Calculated properties

[r2SCAN+rVV10] Cl-covered Ge(111), reaction P(SiH3)3(g) + Cl* → P(SiH3)2* + SiH3Cl(g) (exchange with a surface group; the two bonds swap partners) at a surface Ge atom, 1.25 nm² slab cell (remark: not checked against measurements; a higher saddle may lie on the way; the saddle covers only part of the step): activation barrier (from the adsorbed state) = 1.89 eV, transition-state energy (relative to the separated reactants) = 1.58 eV, reverse barrier (from the adsorbed products) = 1.79 eV, overall barrier (largest rise from any state to a later one, desorption included) = 1.89 eV
[r2SCAN+rVV10] GaN(0001) with three NH2 and one NH3 per four top-layer Ga atoms, one on each, etch step *Ga + *NH2 + HBr(g) → *Ga-Br + NH3(g) (HBr turning NH2 into NH3), lateral cell area of 1.05 nm² (remark: not checked against measurements; a higher saddle may lie on the way; the polar slab has an unscreened field; the saddle covers only a later part of the step; the saddle may be that of another motion): activation barrier (from the start of the path) = 1.17 eV, transition-state energy (relative to the separated reactants) = 0.09 eV
[rev-vdW-DF2//r2SCAN+rVV10] InP(110) surface, no adsorbates or surface termination groups, reaction Ti(NMe2)4 → Ti(NMe2)3* + NMe2* (dissociative adsorption), 1.47 nm² slab cell (remark: r2SCAN+rVV10 missed its lab check on barriers; a higher saddle may lie on the way; the saddle covers only a later part of the step; the saddle may be that of another motion): activation barrier (from the adsorbed state) = 0.48 eV, transition-state energy (relative to the separated reactants) = -0.72 eV, overall barrier (largest rise from any state to a later one) = 0.48 eV
[ωB97M-V//r2SCAN+rVV10] amorphous Ta2O5 with an areal OH density of 4.7 groups/nm², reaction O-Zr(NEtMe)3* + H2O → O-Zr(NEtMe)2(OH)* + HNEtMe (co-reactant's ligand exchange; following O-H* + Zr(NEtMe)4 → O-Zr(NEtMe)3* + HNEtMe; the grafted Zr is bonded to one O and one OH of the surface), 1.27 nm² slab cell (remark: r2SCAN+rVV10 missed its lab check on barriers; a barrierless path may exist; a higher saddle may lie on the way; a lower path may exist; one patch of a glass that a learned potential made; other bonds change too; the saddle covers only a later part of the step): activation barrier (from the start of the path) = 0.05 eV, transition-state energy (relative to the separated reactants) = -1.12 eV
[HSE06-D3(BJ)//r2SCAN+rVV10] (101)-oriented α-cristobalite SiO2 with 4.9 single surface silanol groups per square nanometer, etch step (*CH2)SiF2(CH3) + HF(g) + NH3(g) → *CH3 + NH3(g) + SiF3(CH3)(g) (HF breaking the last Si-C back bond, with NH3 as the proton's relay), periodic slab with a lateral area of 1.63 nm² (remark: r2SCAN+rVV10 missed its lab check on barriers; a higher saddle may lie on the way; a proton is already shared or passed in the adsorbed state; the saddle covers only a later part of the step): activation barrier (from the adsorbed state) = 1.79 eV
[rev-vdW-DF2//r2SCAN+rVV10] clean AlN(0001) with a 2×2 Al-adatom reconstruction, reaction N2H4(g) → NH2* + NH2* (dissociative adsorption; NH2 goes to the Al adatom and NH2 to the Al rest atom) at an adatom and the nearest rest atom (bare Al and bare Al), 1.00 nm² slab cell (remark: r2SCAN+rVV10 missed its lab check on barriers; an electron probably moves on adsorption; the surface has already gained unpaired spins): activation barrier (from the adsorbed state) = 0.54 eV
[ωB97M-V//r2SCAN+rVV10] fluorinated wurtzite ZnO(10-10), with 11.9 F per nm², ligand transfer F* + SiFCl3 → Cl* + SiF2Cl2, which hands Cl to a top Zn atom (originally bonded to 4 F and 1 O), 1.34 nm² cell (remark: r2SCAN+rVV10 missed its lab check on barriers; the surface is metastable, as it has a lower form): activation barrier (from the adsorbed state) = 0.44 eV, transition-state energy (relative to the separated reactants) = -0.08 eV, reverse barrier (from the adsorbed products) = 1.49 eV, overall barrier (largest rise from any state to a later one, desorption included) = 0.50 eV
[HSE06-D3(BJ)//r2SCAN+rVV10] β-Si3N4(0001) functionalized with 6.0 NH2 and 6.0 NH per square nanometer, reaction N-SiH2(NH2)* + NH3 → N-SiH(NH2)2* + H2 (co-reactant's ligand exchange; following N-H* + SiH2(NEt2)2 → N-SiH2(NEt2)* + HNEt2 and then N-SiH2(NEt2)* + NH3 → N-SiH2(NH2)* + HNEt2; the grafted Si is bonded to one NH of the surface), periodic cell with a 1.50 nm² cross section (remark: r2SCAN+rVV10 missed its lab check on barriers): activation barrier (from the adsorbed state) = 1.49 eV, transition-state energy (relative to the separated reactants) = 1.07 eV, reverse barrier (from the adsorbed products) = 1.58 eV
[RPBE//r2SCAN+rVV10] InN(0001) with adsorbed H, reaction AlCl3(g) + H* → AlCl2* + HCl(g) (exchange with a surface group; the molecule's Cl atom bonds to the surface group's H atom, and the rest of the molecule stays on the surface) at a surface In atom, H-covered to 0.75 monolayer, 1.30 nm² periodic surface cell (remark: not checked against measurements): activation barrier (from the adsorbed state) = 1.64 eV, transition-state energy (relative to the separated reactants) = 0.91 eV, reverse barrier (from the adsorbed products) = 0.58 eV
[HSE06-D3(BJ)//r2SCAN+rVV10] OH-terminated α-Al2O3(0001) with a bridging-OH coverage of 15.3 per nm², reaction (O)2AlMe* + H2O → (O)2Al(OH)* + CH4 (co-reactant's ligand exchange; following O-H* + AlMe3 → O-AlMe2* + CH4 and then O-H* + O-AlMe2* → (O)2AlMe* + CH4; the grafted Al is bonded to two O and one OH of the surface), 1.37 nm² slab cell (remark: r2SCAN+rVV10 missed its lab check on barriers): activation barrier (from the adsorbed state) = 1.23 eV, transition-state energy (relative to the separated reactants) = 0.57 eV, reverse barrier (from the adsorbed products) = 2.21 eV
[HSE06-D3(BJ)//r2SCAN+rVV10 with a CCSD(T) cluster correction] otherwise H-passivated Si(001)-2×1 surface with rebonded SB steps, reaction Br* + H* → HBr(g) (recombinative desorption) at the two atoms of the upper terrace's last dimer (Si-Br and Ge-H), 4.73 nm² slab cell (remark: r2SCAN+rVV10 missed its lab check on barriers; a lower path may exist; no saddle was found): activation barrier = 2.67 eV
[rev-vdW-DF2//r2SCAN+rVV10] dimerized Si(100)-(2×1) with one terminal Si-H bond per dimer atom, etch step (*Si)2(*SiH)SiH + I(g) → (*Si)2(*SiH)Si• + HI(g) (I• taking H), periodic slab with a lateral area of 1.18 nm² (remark: r2SCAN+rVV10 missed its lab check on barriers; a lower path may exist; semilocal DFT tends to lower or remove radicals' barriers; the gas has taken charge in one state, which semilocal DFT tends to put too low; the products lie above the transition state; the saddle covers only part of the step): activation barrier (from the adsorbed state) = 0.19 eV, overall barrier (largest rise from any state to a later one, desorption included) = 0.84 eV
[r2SCAN+rVV10] β-ZrF4(100) with one added ZrF4 unit, ligand transfer F* + SnCl4 → Cl* + SnFCl3, which hands Cl to the added Zr atom (originally bonded to 6 F), 1.54 nm² cell (remark: this method missed its lab check on barriers; a higher saddle may lie on the way; the saddle may be that of another motion): activation barrier (from the adsorbed state) = 0.35 eV, transition-state energy (relative to the separated reactants) = -0.59 eV, reverse barrier (from the adsorbed products) = 0.05 eV, overall barrier (largest rise from any state to a later one, desorption included) = 1.54 eV
[rev-vdW-DF2//r2SCAN+rVV10] uncovered GaP (110) crystal face, etch step *GaCl2 + Cl2(g) → *GaCl2-Cl + Cl (on 1 P), where Cl is shared with Ga (Cl2 splitting its Cl-Cl bond; once the site has reacted with 2 Cl2), periodic slab with a lateral area of 1.25 nm² (remark: not checked against measurements; a barrierless path may exist; a higher saddle may lie on the way; a lower path may exist; the molecule first splits at other atoms; the saddle covers only a later part of the step): activation barrier (from the start of the path) = 0.29 eV, transition-state energy (relative to the separated reactants) = -2.94 eV
[RPBE//r2SCAN+rVV10] amorphous InGaZnO4 with 6.9 OH per nm², reaction O-H* + InMe2(dmp) → O-InMe(dmp)* + CH4 (first ligand exchange; dmp = 3-dimethylaminopropyl), 1.16 nm² cell (remark: r2SCAN+rVV10 missed its lab check on barriers; one patch of a glass that a learned potential made): activation barrier (from the adsorbed state) = 0.51 eV, transition-state energy (relative to the separated reactants) = 0.79 eV, reverse barrier (from the adsorbed products) = 1.78 eV, overall barrier (largest rise from any state to a later one, desorption included) = 0.79 eV
[rev-vdW-DF2//r2SCAN+rVV10] otherwise H-covered Ge(001)-2×1, reaction Si3H8(g) → Si2H5* + SiH3* (dissociative adsorption; Si2H5 goes to the Ge atom and SiH3 to the Sn atom) at neighbouring atoms of two dimers in one row (bare Ge and bare Sn), 2.56 nm² cell (remark: r2SCAN+rVV10 missed its lab check on barriers; a lower path may exist): activation barrier (from the adsorbed state) = 0.59 eV, transition-state energy (relative to the separated reactants) = 0.03 eV, reverse barrier = 1.60 eV, overall barrier (largest rise from any state to a later one) = 0.59 eV
[RPBE//r2SCAN+rVV10] bare anatase TiO2(101) surface, ligand transfer O* + CF4 → O-CF3* + F*, which hands F to a top Ti atom (originally bonded to 5 O), lateral cell area of 1.55 nm² (remark: not checked against measurements): activation barrier (from the adsorbed state) = 2.52 eV, transition-state energy (relative to the separated reactants) = 2.70 eV, reverse barrier = 3.10 eV, overall barrier (largest rise from any state to a later one) = 2.70 eV
[ωB97M-V//r2SCAN+rVV10] clean GaAs(110) under −3.0% biaxial strain, reaction AsH3(g) → AsH2* + H* (dissociative adsorption; AsH2 goes to the Ga atom and H to the As atom) at two bonded surface atoms (bare Ga and bare As), 1.27 nm² slab cell (remark: r2SCAN+rVV10 missed its lab check on barriers): activation barrier (from the adsorbed state) = 1.50 eV, transition-state energy (relative to the separated reactants) = 0.85 eV, reverse barrier = 0.95 eV